Crystal  Symmetry  System  Method  Electron affinity [eV]
(11-20)-oriented ordered ZnSe0.8S0.2 surface  R3m, No. 160  top layer Zn5Se4S, then Zn5Se4S, from the bulk band edges  r²SCAN  4.04
(111)-oriented cubic FeSe2 surface  -  top layer a half layer of Fe, then Se, from the bulk band edges  HSE06  4.87